Calculated properties

crystal	symmetry	theory	result
SmVO3	P21/c	r2SCAN+U shifted to the HSE06 gap	refractive index n (λ → ∞) 2.19; clamped-ion dielectric permittivity ε(∞) 4.80; index of refraction at 589 nm 2.28; Δn (long-wavelength limit) 0.141; double refraction for 589 nm light 0.253; V-number 11
LiHgPd2F8	C2/m	r2SCAN shifted to the HSE06 gap	refractive index n (λ → ∞) 2.88